Calculated properties

Task: estimate the PBEsol result for Mg2 N4 Ta1 Ti1 (P2/m, no. 10) (remark: without LO-TO splitting).
Answer: highest zone-center phonon 698 cm⁻¹

Q: What does r2SCAN give for Al1 Au2 Mg1 (P4/mmm, no. 123)?
A: The bulk modulus is 117 GPa.

Task: estimate the r²SCAN+D4 result for Ba1 H4 N4 Sr3 (Imm2, no. 44).
Answer: static dielectric constant 13.3

Task: estimate the r2SCAN result for Ga1 La1 Pd2 (P63/mmc, no. 194) (on the lattice of ScPd2Ga).
Answer: density of states within about 0.2 eV of the Fermi level 0.423 states/eV per atom

Task: estimate the HSE06 result for Na1 O2 Tb1 (I41/amd, no. 141) (-1% biaxial strain in the (001) plane).
Answer: calculated band gap 4.46 eV

Q: What does r2SCAN give for AuZn (P213)?
A: The electron-phonon coupling constant λ is 0.469 and the electrons' mean free path at 300 K is 9.780 nm.

Q: What does LDA give for Ba1 O1 (F-43m, no. 216)?
A: The calculated band gap is 2.18 eV.
Experimentally, Ba1 O1 (phase not stated) has a band gap of 3.98 eV (2 K, direct, at X).

Q: What does PET-OMat-S (machine-learned potential) give for Al1 Au1 Ca1 Li1 (Cmc21, no. 36)?
A: The lowest optical phonon at the zone centre (negative if imaginary) is 57.99 cm⁻¹.